| Formula | Symmetry | Case | Method | Remark | Result |
|---|---|---|---|---|---|
| elemental silicon-I | - | Re interstitial (Re_i), charge 0, spin 1/2, about D2 symmetry | r²SCAN on HSE06 geometries | sensitive to the k-mesh | summed spin population Σρ(Re) 0.27 electrons; summed spin population Σρ(Si) 0.73 electrons |
| F on O's site in amorphous In-Ga-Zn oxide (In:Ga:Zn = 1:2:1) | - | at an O site originally bonded to Ga at 1.84 Å, Zn at 1.92 Å, In at 2.10 Å, Fermi level at the conduction band minimum, against ½F2 and ½O2 | HSE06 (relaxed in HSE06) | a learned potential made the glass; not checked against measurements; one site in one model | E_form, charge state +1 -0.46 eV; E_form, charge state -1 0.36 eV |
| MeNH2 adsorbed on fluorinated α-Al2O3(0001), with 15.3 bridging F per nm² | - | coverage 0.73 per nm², intact | RPBE-D3//r²SCAN+rVV10 | not checked against measurements | adsorption energy, defined as E(adsorbate/surface) − E(surface) − E(free adsorbate) -0.21 eV |
| Ru2Al3 | I4/mmm | native Al interstitial (Al_i), Al-Al dumbbell on Al's site, oriented about ⟨010⟩ | PBEsol + dilute-defect thermodynamics | not checked against measurements; uses lower magnetic states in which it wasn't relaxed | effective formation energy at 300 °C in the stoichiometric crystal 5.14 eV; E_f^eff (300 °C, 0.2 at.% excess Al) 4.40 eV; E_f^eff (300 °C, 0.2 at.% excess Ru) 5.88 eV |
| surface reaction CH3C_ads → CH3_ads + C_ads over Mo(110) | - | - | non-spin-polarized r²SCAN+rVV10//rev-vdW-DF2 in VASP | the same calculation in rev-vdW-DF2 missed its lab check; these minima needn't be the lowest | E_TS − E_min, with min the local minimum just before the transition state 1.505 eV; reverse E_a from the product-side minimum next to the TS 1.370 eV |
| interstitial H2 in a-InGaZnO with In:Ga:Zn = 5:1:3 | - | - | HISS | a learned potential made the glass; not checked against measurements | standard deviation over void-adjacent sites of the lowest single-step barrier for H2 dissociation into a metal-bound H and a hydroxyl in charge state 0 0.17 eV; σ of the lowest single-hop migration energy E_m of H2 over void-adjacent sites (q = 0) 0.63 eV |
| an O vacancy in amorphous In-Zn oxide (In:Zn = 1:3) | - | mean over sites | HSE06 (relaxed in HSE06) | a learned potential made the glass; probably too shallow; leaves out levels buried in the valence band, so may be too shallow; some of its traps are shallow in r2SCAN, and may ionise in a larger cell | E_d − E_C (filled KS defect level), q = 0 -0.93 eV |
| amorphous oxide with a metal composition of In:Ga:Zn = 1:4:1 | - | Ga atom (bonded to 5 O; 3.98 Å from the defect) at interstitial H (charge +1; as a hydroxyl; nearest metals Ga at 2.5 Å, In at 2.7 Å, Ga at 2.8 Å, In at 3.1 Å and Ga at 3.2 Å) | LAK on r²SCAN geometries | such values missed their lab check; a learned potential made the glass | nuclear quadrupole coupling constant C_Q of ⁷¹Ga -19.4 MHz |
| CrP2 | C2/m | r2SCAN structure, axes b < c < a | r²SCAN + Boltzmann transport with a constant relaxation time | this method missed its lab check on Hall coefficients for a constant mean free path; a component's sign depends on the scattering that is assumed; so anisotropic that a polycrystal's value can lie far from the mean | ordinary R_H at 295 K (low-field limit, directional average, negative if electron-like) -6.29 ×10⁻¹⁰ m³/C |
| moly disilicide | - | [1-11] step on the (110) surface, C11b structure, unreconstructed, one layer high, from the vicinal (2 1 -1) surface with terraces 5.9 Å wide, third lowest-energy edge termination in PBEsol at midway chemical potentials, whose least coordinated atom is Mo with 5 neighbours, with 1 fewer Si atom per period than the crystal and its terraces would have, for the Si atom with 8 neighbours within 3.13 Å | PBEsol | - | displacement Δz from the ideal bulk site along the outward normal of the vicinal surface -0.04 angstrom; average relative bond-length change Δd/d_bulk -0.6 % |
| amorphous Al2O3 sandwiched between two Pt(111) electrodes | - | Pt atom (bonded to 1 Al at 2.45 Å and 9 Pt at 2.68 to 2.97 Å; in the electrode's outer plane) in a stack | PBEsol ΔSCF on r²SCAN geometries | atoms' shifts narrowly missed their lab check; one small model of the interface | Pt 4f core-level shift (CLS) with respect to the mean line inside the electrode 0.02 eV; initial-state Pt 4f CLS (vs. electrode interior average) -0.33 eV; Pt 4f final-state shift (screening part only) relative to the electrode-interior mean 0.35 eV |
| HfO2 + 12.5 at.% Nd (cation basis), orthorhombic Pbca, antipolar, with 3.12% of O sites empty to balance the dopant charge | - | stress-free, one quasi-random Hf28Nd4O62 cell | PBEsol | not checked against measurements | shortest pseudocubic lattice parameter 5.073 angstrom; intermediate pseudocubic lattice constant 5.132 angstrom; longest pseudocubic lattice parameter 5.232 angstrom |